First-principles data

At the r²SCAN level, Ni4Mn3ScTi8O24 (space group R3) shows a computed band gap of 0.00 eV.
According to r²SCAN, the (11-20) Zr3WOs3 surface (space group R-3) has an electron work function of 3.69 eV.
According to r²SCAN, the (122) SrLa8Zr7N16 surface (space group P-1) has a surface formation energy of 0.87 J/m2.
According to r²SCAN, NbNiPd2 (space group I4/mmm) has a computed band gap of 0.00 eV.
At the r²SCAN level, Ca7Bi4Al4O7 (space group C2/c) shows a net magnetization of 0.00 Bohr magnetons per atom.
At the r2SCAN+U level, CaNdNiTaO6 (space group P21) (remark: 4f moments left out) shows a net magnetization of 0.00 Bohr magnetons per atom.
At the r2SCAN+rVV10 level, Ba7Ta6O21 (space group R-3m) shows an enthalpy of formation of -3.34 eV atom⁻¹.
According to r²SCAN, the (010) ordered Hf0.5Ti0.5O2 surface (space group Pca2_1) (on: cation) has a ΔE_ads(H2O) at a metal/metalloid cation site of -1.34 eV, a ΔE_ads(NH3) at a metal/metalloid cation site of -1.46 eV and a relative energy of adsorption ΔEad(H2O) − ΔEad(NH3) at a surface metal or metalloid ion of 0.12 eV.